Simulation summary

formula & system & method & remark & carrier fraction in layer 3 (counted from the bottom) at 1×10¹³ cm⁻² electron doping & carrier fraction in layer 4 (counted from the bottom) at 1×10¹³ cm⁻² electron doping & carrier fraction in layer 1 (counted from the bottom) at 3×10¹³ cm⁻² electron doping & carrier fraction in layer 2 (counted from the bottom) at 3×10¹³ cm⁻² electron doping & carrier fraction in layer 3 (counted from the bottom) at 3×10¹³ cm⁻² electron doping & carrier fraction in layer 4 (counted from the bottom) at 3×10¹³ cm⁻² electron doping \\
\hline
a 4-layer stack of InSe in AbbA BccB CaaC AbbA stacking & sites lettered from the bottom, anions in capitals, doped by two symmetric gates, carriers at 300 K, atoms held fixed & DFT (LDA) & not checked against measurements & 0.27 & 0.24 & 0.25 & 0.25 & 0.25 & 0.26 \\
4-layer MoS$_{2}$ with AbA BcB AbA BcB stacking & stacking read from the bottom up, capitals denote anions, electrostatically doped in a symmetric double-gate geometry, carrier temperature 300 K, ions clamped & rev-vdW-DF2 & not checked against measurements & 0.37 & 0.15 & 0.27 & 0.23 & 0.30 & 0.20 \\
4-layer MoSe$_{2}$ with AbA BcB AbA BcB stacking & stacking read from the bottom up, capitals denote anions, electrostatically doped in a symmetric double-gate geometry, carrier temperature 300 K, ions clamped & rev-vdW-DF2 with spin-orbit coupling & not checked against measurements & 0.37 & 0.15 & 0.23 & 0.26 & 0.32 & 0.19 \\
4-layer WS$_{2}$ with AbA BcB AbA BcB stacking & stacking read from the bottom up, capitals denote anions, electrostatically doped in a symmetric double-gate geometry, carrier temperature 300 K, ions clamped & r2SCAN+rVV10 & not checked against measurements & 0.33 & 0.18 & 0.34 & 0.15 & 0.22 & 0.28 \\